When Ag5CuSn2 (Pm, monoclinic) ((001) biaxial strain, ε = +0.8%) is calculated with PET-MAD-S 1.6 (machine-learned potential), the V/N is 18.2 Å3/atom. We ran LDA on Zr6CN3 (R3, rhombohedral) (remark: doubtful: it includes the strain energy of another functional's geometry) and found that its E_f is -1.50 eV atom⁻¹. When RhCoAl2 (P4/mmm, tetragonal) is calculated with PBEsol, the E_f is -0.85 eV atom⁻¹. When HfZr3S8 (P-4m2) is calculated with PW91, the E_f is -1.38 eV atom⁻¹.